Calculations on the (10-3) surface of IrPt3Ge4 (P21/m) with DFT (r2SCAN) yield an E_surf of 1.38 J m-2.
With r2SCAN+rVV10, we obtain for ThCeO₄(0001) (P6₃mc) (remark: may be polar) an E_surf of 0.69 J m-2.
With r2SCAN+rVV10, we obtain for Ga₂SeS(101̄7) (P6₃mc) (remark: perhaps lowered by a distortion) an E_surf of 0.75 J m-2.
Calculations on Sn₄In₇Zn₄MoSb₁₅Br(010) (P1) with DFT (r2SCAN) yield an E_surf of 0.39 J m-2.
Calculations on Cd₄Hg₆AgGdTe₄Se₈(010) (P1) with r2SCAN+rVV10 yield an E_surf of 0.29 J m-2.
With DFT (r2SCAN), we obtain for the (001) surface of SnGe2 (Pmma) an E_surf of 0.74 J m-2.
Calculations on SnBaF₄(001) (P4/nmm) with DFT (r2SCAN) yield an E_surf of 0.06 J m-2.
Calculations on NiMn₃Ge₃(102) (Pnma) with DFT (r2SCAN) yield an E_surf of 1.42 J m-2.
Calculations on the (221) surface of L12 TiAl3 (Pm-3m) with DFT (r2SCAN) yield an E_surf of 1.39 J m-2.
With r2SCAN+rVV10, we obtain for the (010) surface of Bi2O2S (Pnnm) an E_surf of 0.66 J m-2.
With DFT (r2SCAN), we obtain for Zr₂HfN₄(112) (I4̄2d) (remark: may be polar) an E_surf of 2.10 J m-2.
With DFT (r2SCAN), we obtain for Al₃InP₄(110) (Pmn2₁) an E_surf of 0.87 J m-2.